Computed values

1. gaseous NiBr(NH2), name: amidobromonickel: ωB97X-D3(BJ) Ni Hirshfeld charge 0.39 e, Br Hirshfeld charge -0.30 e, Hirshfeld charge of the amido ligand -0.09 e, spin population (Hirshfeld) of the nickel atom 1.61, spin population (Hirshfeld) of the bromine atom 0.06, Hirshfeld Nα − Nβ for the amido ligand 0.33
2. gaseous Ni(EtCp)H, name: (ethylcyclopentadienyl)hydridonickel: ωB97X-D3(BJ) Ni Hirshfeld charge 0.20 e, Hirshfeld fragment charge q(EtCp) -0.03 e, Hirshfeld (stockholder) charge of the terminal H directly attached to the central Ni -0.17 e, spin population (Hirshfeld) of the nickel atom 1.62, Hirshfeld spin population on the ethylcyclopentadienyl ligand 0.33, Hirshfeld spin population of the monatomic H ligand on the central Ni 0.05
3. gaseous NiHF, name: fluorohydridonickel: ωB97X-D3(BJ) Ni Hirshfeld charge 0.48 e, H Hirshfeld charge -0.13 e, F Hirshfeld charge -0.35 e, spin population (Hirshfeld) of the nickel atom 1.85, spin population (Hirshfeld) of the hydrogen atom 0.04, spin population (Hirshfeld) of the fluorine atom 0.10
4. gaseous Ni(OH)2⁻, doublet, anion of: dihydroxonickel: ωB97X-D3(BJ) Ni Hirshfeld charge -0.14 e, charge on each hydroxyl ligand (Hirshfeld) -0.43 e, spin population (Hirshfeld) of the nickel atom 0.92, Hirshfeld Nα − Nβ for each hydroxo ligand 0.04
5. gaseous NiCp⁺, triplet, cation of: (cyclopentadienyl)nickel: ωB97X-D3(BJ) Ni Hirshfeld charge 0.63 e, net Hirshfeld charge on the C₅H₅ ligand 0.37 e, spin population (Hirshfeld) of the nickel atom 1.38, Hirshfeld spin population of the cyclopentadienyl (Cp) group 0.62
6. gaseous Ni(dmap)⁺, triplet, cation of: (1-dimethylamino-2-propoxo)nickel: ωB97X-D3(BJ) Ni Hirshfeld charge 0.62 e, Hirshfeld charge on the 1-dimethylamino-2-propoxo ligand 0.38 e, spin population (Hirshfeld) of the nickel atom 1.49, Hirshfeld spin population on the 1-dimethylamino-2-propoxo ligand 0.51
7. gaseous NiClBr⁺, quartet, cation of: bromochloronickel: ωB97X-D3(BJ) (remark: a ground state's spin is unsure) Ni Hirshfeld charge 0.57 e, Cl Hirshfeld charge 0.02 e, Br Hirshfeld charge 0.41 e, spin population (Hirshfeld) of the nickel atom 1.68, spin population (Hirshfeld) of the chlorine atom 0.38, spin population (Hirshfeld) of the bromine atom 0.94
8. gaseous NiO⁺, quartet, cation of: nickel monoxide: ωB97X-D3(BJ) Ni Hirshfeld charge 0.96 e, O Hirshfeld charge 0.04 e, spin population (Hirshfeld) of the nickel atom 1.54, spin population (Hirshfeld) of the oxygen atom 1.46
9. gaseous Ni(CO)2(NMe3)⁺, doublet, cation of: dicarbonyl(trimethylamine)nickel: ωB97X-D3(BJ) Ni Hirshfeld charge 0.20 e, least positive Hirshfeld partial charge among the CO ligands 0.18 e, most positive Hirshfeld charge on a single CO ligand 0.20 e, Hirshfeld charge on the trimethylamine ligand 0.41 e, spin population (Hirshfeld) of the nickel atom 0.90, lowest integrated Hirshfeld spin density on a single carbonyl ligand 0.02
10. gaseous Ni(OH)(acac), name: (acetylacetonato)(hydroxo)nickel: ωB97X-D3(BJ) Ni Hirshfeld charge 0.43 e, total Hirshfeld charge on the hydroxido ligand -0.26 e, acac ligand charge (Hirshfeld) -0.18 e, spin population (Hirshfeld) of the nickel atom 1.65, Hirshfeld fragment spin population ρ_spin of the hydroxo ligand 0.20, Hirshfeld spin population on the acetylacetonato ligand 0.15
11. gaseous NiCl2(OMe2), name: dichloro(dimethyl ether)nickel: ωB97X-D3(BJ) Ni Hirshfeld charge 0.38 e, Hirshfeld charge on each Cl atom -0.28 e, Hirshfeld charge on the dimethyl ether ligand 0.19 e, spin population (Hirshfeld) of the nickel atom 1.72, Hirshfeld atomic spin population of each Cl 0.12, Hirshfeld spin population on the dimethyl ether ligand 0.05
12. gaseous Ni(MeCp)F⁺, doublet, cation of: fluoro(methylcyclopentadienyl)nickel: ωB97X-D3(BJ) Ni Hirshfeld charge 0.47 e, Hirshfeld charge on the MeCp ligand 0.79 e, F Hirshfeld charge -0.26 e, spin population (Hirshfeld) of the nickel atom 1.23, methylcyclopentadienyl Hirshfeld spin population -0.38, spin population (Hirshfeld) of the fluorine atom 0.15